Within rev-vdW-DF2, the surface reaction H$_{2}$O$_{2}$(ads) → 2 OH(ads) on Ir(111) with CO preadsorbed at a coverage of 7.8 nm⁻² (1.03 nm² surface supercell) (remark: the layer rearranges into a higher form than its reference, and a lower one may exist) is found to have an oxygen–oxygen distance in the transition structure (bond being broken) of 1.54 Å, a magnitude of the imaginary frequency at the transition state in the rigid-slab approximation of 268 1/cm, a net Bader charge on the adsorbate in the activated complex of 0.03 e and a ΔZPE‡ (forward) of -0.05 eV.